First-principles data

Formula; Case; Theory; Remark; Mean ICOHP per H–O bond, added H with 1 O neighbours [eV]; Mean ICOBI per H–O bond, added H with 1 O neighbors
initially bare anatase TiO2(001) surface at an adsorbed HF coverage of 10.9 nm⁻²; surface area of 1.28 nm² per cell; r²SCAN+rVV10; "a rebuilt layer, which a real surface needn't reach; from a provisional projection; the starting surface has a lower form"; -8.95; 0.71
initially bare α-Al2O3(1-102) slab carrying 0.8 adsorbed HF per nm²; surface area of 1.22 nm² per cell; r²SCAN+rVV10; from a provisional projection; -9.10; 0.72
initially bare α-MoO3(010) slab carrying 5.4 adsorbed HCl per nm²; surface area of 1.29 nm² per cell; r²SCAN+rVV10; "a rebuilt layer, which a real surface needn't reach; from a provisional projection; the slab may be too thin"; -8.77; 0.67
fluorinated rutile GeO2(110) with 5.6 terminal F/nm² and 5.6 bridging F/nm², plus 3.7 adsorbed HF/nm²; surface area of 1.07 nm² per cell; r²SCAN+rVV10; "a rebuilt layer, which a real surface needn't reach; from a provisional projection; sensitive to the slab's thickness"; -9.08; 0.72